3C-silicon carbide, Pt_{Si}, charge state +2
functional: PBEsol
remark: from a small supercell, whose images affect the defect strongly
isotropic on-site force constant of Pt: 19.7 eV/Å²